Simulation summary

Calculations on F at the Σ3 (111)[1-10] symmetric tilt grain boundary (coherent twin) in fcc Al (1.21 solute atoms per nm²) with r2SCAN (remark: this method missed its lab check; the solute's site lies off the boundary plane) yield a segregation energy from its most stable site in bulk Al (negative if bound) (most stable site) of -0.03 eV.